formula & space group & case & method & remark & surface energy [J/m2] \\
\hline
w-boron nitride(10-10) & P6_3mc & 13.2-Å-thick slab & DFT-PBEsol & - & 2.29 \\
Nb2SC MAX phase(11-20) & P6_3/mmc & 6.5-Å-thick slab & PET-MAD-S 1.6 (machine-learned potential) & - & 2.03 \\
orthorhombic Ge1 O4 Zr1(100) & Cmmm & 6.5-Å-thick slab & DFT-PBE & doubtful: it includes the strain energy of another functional's geometry & 0.51 \\
rhombohedral In1 O3 Sc1(11-20) & R3c & 8.1-Å-thick slab & DFT-PBEsol & - & 1.43 \\
monoclinic Al4 Cu1(001) & C2/m & 17.8-Å-thick slab & EAM (force field) & - & 0.98 \\
hexagonal Sc2 Si3 Y2(11-20) & P-6m2 & 7.1-Å-thick slab & DFT-PBEsol & - & 1.16 \\
orthorhombic Ga1 Ni2 Sb1(100) & Pmn2_1 & 7.3-Å-thick slab & PET-OMat-S (machine-learned potential) & - & 1.01 \\
rock-salt zirconium nitride(001) & Fm-3m & 9.2-Å-thick slab & DFT-PBE & - & 1.44 \\
trigonal ordered Mg0.5Zn0.5O(11-20) & P3m1 & 9.9-Å-thick slab & TPSS & doubtful: it includes the strain energy of another functional's geometry & 1.13 \\
rhombohedral C1 Ge4 Si5(11-20) & R3m & 3.8-Å-thick slab & DFT-PBEsol & - & 0.74 \\
monoclinic ordered Sn0.5Ge0.5O2(001) & P2_1/c & 4.9-Å-thick slab & DFT-PBEsol & - & 1.30 \\
D019 WCo3(0001) & P6_3/mmc & 6.1-Å-thick slab & PET-OMat-S (machine-learned potential) & - & 2.67 \\